{"formula": "reaction Ti(N(CH3)2)2Cl2(g) + 2 Si3H8(g) → TiSi2(s) + 2 CH3NCH2(g) + 2 SiH3Cl(g) + 2 H2(g) + 2 SiH4(g)", "xc": "RPBE//rev-vdW-DF2", "remark": "this method missed its lab check, putting depositions too far uphill", "electronic energy of reaction [eV]": 2.26, "reaction free energy at 200 °C with each gas at 1 bar [eV]": -0.87, "reaction free energy at 300 °C with each gas at 1 bar [eV]": -1.42, "reaction free energy at 400 °C with each gas at 1 bar [eV]": -1.97}
{"formula": "amorphous HfO2 with a surface OH density of 6.7 nm⁻²", "case": "Si atom (in I3Si; bonded to 3 I, and to O of the surface) of reacted SiI4 (split into I3Si (on O) and I (on Hf)), surface coverage 0.84 nm⁻²", "xc": "PBEsol ΔSCF on r²SCAN+rVV10 geometries", "remark": "its lab check passed, but had no case like this; one small patch, and a learned potential made the glass; other products may be lower", "Si 2p3/2 core ionization energy (relative to the vacuum level of the surface with no adsorbate, calibrated using one experimental peak) [eV]": 106.70}
{"formula": "ordered Hf0.5Zr0.5O2", "sg": "P21", "case": "argon in an interstitial position (Ar_i), atomically ordered alloy", "xc": "r2SCAN", "remark": "this charge state isn't settled", "shortest Ar–Hf bond length, q = +4 [angstrom]": 2.46, "shortest Ar–O bond length, q = -1 [angstrom]": 2.43, "shortest Ar–O bond length, q = -2 [angstrom]": 2.41, "shortest Ar–O bond length, q = -4 [angstrom]": 2.41}
{"formula": "α-cristobalite SiO2(101) with 4.9 NH2 per nm²", "case": "etch step (*O)3SiF + HF(g) + NH3(g) → (*O)2SiF2 + *OH + NH3(g) (HF breaking the Si-O back bond, with NH3 as the proton's relay), 1.63 nm² cell", "xc": "r²SCAN+rVV10", "remark": "the surface is metastable, as it has a lower form", "length of the newly formed Si–F bond in the product [angstrom]": 1.58, "length of the newly formed O–H bond in the product [angstrom]": 0.97}
{"formula": "wet-etch step in which HBr in water breaks the Cd-S bond of the CdS cluster model Cd(OH)(H2O)2-SH", "case": "reactants plus 3 explicit H2O, preformed etchant complex conc. 1 M, incoming group attaches to the metal first", "xc": "ωB97M-V/SMD//B3LYP-D4", "remark": "this method missed its lab check; the change with temperature is unreliable; the metal has fewer neighbors than in many solids, so may react far more easily than its film; the metal may hold too few waters; ωB97M-V's barriers on metals are below measured ones", "Gibbs free energy of activation ΔG‡ at 80 °C for the greatest climb from the reactants or any previously reached minimum [kJ/mol]": 54.5, "decadic logarithm of the Eyring–Polanyi rate per bond in s⁻¹ at 80 °C with the pre-formed etchant complex at 1 mol dm⁻³": 4.8}
{"formula": "amorphous In-Ga-Zn oxide (In:Ga:Zn = 3:2:1)", "case": "In atom (bonded to 5 O at 2.11 to 2.21 Å), defect-free, quenched sample 4", "xc": "HSE06 on r²SCAN geometries", "remark": "such values missed their lab check, which had only other elements; a learned potential made the glass; the sign means little, as η is near 1", "¹¹⁵In nuclear quadrupole coupling constant (C_Q) [MHz]": 128}
{"formula": "the reaction H2* → 2 H* on Si-terminated tetragonal WSi2(112) precovered with 8.0 Cl per nm²", "case": "1.24 nm² cell", "xc": "harmonic transition-state theory on rev-vdW-DF2", "remark": "this method missed its lab check on clean surfaces' barriers; the surface itself rearranges; the layer has a lower arrangement that the search missed; may include a further rebuilding of the surface; the saddle is mainly another motion than the bond's breaking", "log10 k_f(200 °C) in s⁻¹": 3.0, "log10 k_f(300 °C) in s⁻¹": 4.3, "log10 k_f(400 °C) in s⁻¹": 5.1}
{"formula": "adsorbed Pt monomer at a type-B step (triangular microfacet) on Zr(0001)", "xc": "transition-state theory on RPBE with PBEsol's prefactor", "remark": "the same calculation in r2SCAN+rVV10 missed its lab check on barriers; the program warned about an electronic state; the slab's magnetism may be an artefact; the prefactor is assumed, and may be tenfold off", "frequency per pathway of exchange descent at the step edge at 25 °C [s⁻¹]": 6400, "frequency per pathway of exchange descent at the step edge at 100 °C [s⁻¹]": 340000, "frequency per pathway of exchange descent at the step edge at 250 °C [s⁻¹]": 3.1e+07, "frequency per pathway of exchange descent at the step edge at 400 °C [s⁻¹]": 3.8e+08}
{"formula": "polar orthorhombic (Pca21) Hf0.5Zr0.5O2 with Ga on 12.5% of the cation sites and compensating vacancies on 3.12% of the O sites", "case": "(111) film at 0% biaxial strain, one quasi-random Hf14Zr14Ga4O62 cell, uniform polarization reversal through the tetragonal structure", "xc": "r²SCAN+rVV10", "remark": "not checked against measurements; the tetragonal structure is distorted; the reversed state isn't stable", "activation energy to reach the tetragonal phase [meV per formula unit]": 13.8}
{"formula": "amorphous In-Ga-Zn oxide (In:Ga:Zn = 1:4:1)", "case": "Ga atom (bonded to 4 O; 2.52 Å from the defect) at interstitial H (charge -1; as H on metal; nearest metals In at 1.8 Å, Ga at 2.2 Å, Ga at 2.5 Å, Ga at 2.7 Å and In at 2.8 Å)", "xc": "LAK on r²SCAN geometries", "remark": "such values missed their lab check; a learned potential made the glass; usually not the lowest form at this charge; includes a lasting rearrangement of the glass", "⁷¹Ga C_Q [MHz]": 17.5}
{"formula": "amorphous Ga-Zn-O with Ga:Zn = 1:2", "case": "O atom (bonded to 2 Ga and 2 Zn; 3.12 Å from the defect) at an O vacancy (charge 0; the missing O was bonded to 2 Ga and 2 Zn; nearest metals Ga at 1.5 Å, Zn at 1.5 Å, Ga at 1.9 Å, Zn at 2.9 Å and Ga at 3.5 Å)", "xc": "LAK on r²SCAN geometries", "remark": "such values missed their lab check; a learned potential made the glass", "¹⁷O C_Q [MHz]": -2.02}
{"formula": "amorphous In-Zn-O with In:Zn = 1:1", "case": "O atom (bonded to 4 In; 3.97 Å from the defect) at an O vacancy with one H 2.3 Å away (charge -1; as H on metal; the missing O was bonded to 1 In and 3 Zn; the metals nearest to the vacant site are In at 1.9 Å, Zn at 2.0 Å, Zn at 2.2 Å, Zn at 2.2 Å and In at 3.0 Å)", "xc": "HSE06 on r²SCAN geometries", "remark": "such values missed their lab check; a learned potential made the glass; it may ionize in a larger cell; metals trap two of the electrons, and in HSE06 such forms are almost never as stable as charge +1", "¹⁷O C_Q [MHz]": 2.48}
{"formula": "clean Si(111)-2×2 with adatoms", "case": "reaction SiF4(g) → SiF3* + F* (dissociative adsorption; SiF3 goes to the Si rest atom and F to the Si adatom) at an adatom and the nearest rest atom (bare Si and bare Si), 1.54 nm² cell", "xc": "r²SCAN+rVV10", "remark": "not checked against measurements", "reactant adsorption energy (negative if bound) [eV]": -0.29, "reaction energy relative to the separated reactants [eV]": -1.75}
{"formula": "a free-standing (100) film of 6 cation layers cut from polar orthorhombic (Pca21) ZrO2", "case": "polar axis c, 1×2 cell, bare, doped with 2 Dy for Zr and 1 O vacancy per 51 Å² cell, dopants in the outermost cation layer", "xc": "LDA on r²SCAN+rVV10 geometries", "remark": "not checked against measurements; the doped film is only metastable", "solution energy per Dy, taking up bixbyite Dy2O3 and giving off monoclinic ZrO2 [eV per Dy]": -0.008, "change in E_vac(dopant side) − E_vac(far side) due to doping [eV]": -0.98}
{"formula": "S on O's site near the interface of amorphous HfO2 on monolayer MoS2", "case": "1.2 Å into the amorphous HfO2 from interface 1, at a site bonded to 3 Hf", "xc": "HISS", "remark": "one site in one model; includes a wider rearrangement of the stack; the same calculation in HSE06 missed its lab check", "spacing of the (q/q−1) and (q+1/q) charge transition levels, U_eff = ε(q/q−1) − ε(q+1/q), at q = +1 [eV]": -0.99}
{"formula": "ferroelectric orthorhombic (Pca2_1) Hf0.5Zr0.5O2(001) sandwiched between RuAl(110) electrodes under short-circuit conditions", "case": "film thickness 10 cation planes, chemically ordered alloy, CsCl-structured RuAl strained in-plane to match the film, atomically sharp interfaces, single-domain state, P measured from cubic fluorite", "xc": "TASK on r²SCAN+rVV10 geometries", "remark": "the same calculation in HSE06 missed its lab check", "n-type SBH (polarization away from the interface) [eV]": 1.99, "φ_Bn at the interface where P points from the film into the electrode [eV]": 2.04, "hole barrier Φ_h at the interface with negative bound polarization charge [eV]": 3.35, "hole Schottky barrier height with polarization pointing toward the interface [eV]": 3.30}
{"formula": "Ge(001) 2×1 surface without co-adsorbates", "case": "reaction H* + H* → H2(g) (recombinative desorption) at facing atoms of two dimer rows (Ge-H and Ge-H), periodic surface cell, 2.56 nm²", "xc": "HSE06-D3(BJ)//r²SCAN+rVV10", "remark": "not checked against measurements", "energy change of reaction, final state = separated products [eV]": 0.77, "ΔE_rxn (adsorbed products, before desorption) [eV]": 0.67, "energy of desorption of the gaseous product [eV]": 0.09}
{"formula": "elementary step SiH3Cl* → SiH3* + Cl* on CoSi2(111) (Si termination) with N,N'-diisopropylacetamidinate pre-adsorbed at 1.3 per nm²", "case": "1.49 nm² cell, iPr-amd: N,N'-diisopropylacetamidinate", "xc": "rev-vdW-DF2", "remark": "not checked against measurements", "reaction energy with each species adsorbed separately [eV]": -0.70}
{"formula": "the aqueous oxidation of the Si-Si bond of SiH2F-SiH3 (a cluster model of silicon) by ClO⁻", "case": "3 further explicit waters, etchant at 1 mol/L, multistep oxidation", "xc": "ωB97M-V/SMD//B3LYP-D4", "remark": "this method missed its lab check", "electronic energy of the pre-reaction complex with respect to the separated reactants [kJ/mol]": -28.1, "electronic energy change on forming the intermediate adduct from the isolated reactants [kJ/mol]": -76.4, "electronic energy of the second transition state relative to the separated reactants (Si-O forms, Si-Si breaks and O-Cl breaks) [kJ/mol]": -43.2, "electronic energy of the product complex relative to the isolated reactants [kJ/mol]": -571.9}
{"formula": "OsAl", "sg": "Pm-3m", "case": "vacancy-mediated iron diffusion, Os-substitutional, in a pair with V_Os, rich limits at Δμ_i = 0 or zero vacancy formation energy, whichever is reached first, without other compounds", "xc": "r2SCAN", "remark": "this method missed its lab check; an upper bound; diffusion in real samples may be far faster", "E_a for diffusion, equilibrium c_v, Os-rich [eV]": 4.24, "E_a for diffusion, equilibrium c_v, Al-rich [eV]": 3.35}
{"formula": "free-standing β-Ga2O3 (010) slab (C2/m phase) with 10 cation layers", "case": "reference cell for hkl: 12.2 × 3.0 × 5.8 Å, adsorbate loading per face: 3 NH3 per 69 Å²", "xc": "r²SCAN+rVV10", "remark": "not checked against measurements", "(d_1,2 − d_bulk)/d_bulk for cation planes numbered from the surface (mean over both sides of the slab) [%]": -9.0, "(d_2,3 − d_bulk)/d_bulk for cation planes numbered from the surface (mean over both sides of the slab) [%]": 5.3, "(d_3,4 − d_bulk)/d_bulk for cation planes numbered from the surface (mean over both sides of the slab) [%]": -1.8, "(d_4,5 − d_bulk)/d_bulk for cation planes numbered from the surface (mean over both sides of the slab) [%]": 1.1, "(d_5,6 − d_bulk)/d_bulk for cation planes numbered from the surface (mean over both sides of the slab) [%]": -1.0}
{"formula": "amorphous ZrO2 on amorphous Al2O3", "case": "Zr atom (bonded to 6 O at 2.04 to 2.24 Å; 3.6 Å from the defect's centre; 3.6 Å into the amorphous ZrO2 from the interface) at an O vacancy (charge 0; 4.2 Å into the amorphous ZrO2 from the interface) in a stack", "xc": "PBEsol ΔSCF on HSE06 geometries", "remark": "atoms' shifts narrowly missed their lab check; one small model of the interface; includes a wider rearrangement of the stack", "Zr 3d chemical shift from the average binding energy in the bulk-like region of the amorphous ZrO2 in the absence of the defect [eV]": -0.66, "initial-state part of ΔE_B(Zr 3d) w.r.t. the mean E_B of interior sites in amorphous ZrO2 with the defect absent [eV]": -0.30, "final-state shift ΔE_FS(Zr 3d) vs. the mean line inside a-ZrO2 without the defect [eV]": -0.36}
{"formula": "Mg at the fcc Cu Σ19(331)[1-10] symmetric tilt grain boundary", "case": "solute on the Cu site 3.3 Å away from the interface plane, boundary area of 1.11 nm² per solute atom", "xc": "r2SCAN", "remark": "this method missed its lab check", "ΔE_seg (bulk Cu substitutional reference, negative = exothermic segregation) [eV]": -0.07}
{"formula": "β-Si3N4(0001) (NH2: 6.0 nm⁻², NH: 6.0 nm⁻²)", "case": "band of the twist of NH2 bonded to Hf and Si (mixed with the rock of NH2 bonded to Hf and Si; Si-N stretch of NH2 bonded to Si; the 2nd highest in wavenumber of 3 such; one mode per cell) at the reacting site after the step N-H* + HfBr4 → N-HfBr3* + HBr, supercell cross-section 1.5 nm²", "xc": "PBEsol", "remark": "such values missed their lab check in r2SCAN+rVV10; the product may have lower forms", "band position (harmonic approximation) [cm-1]": 848}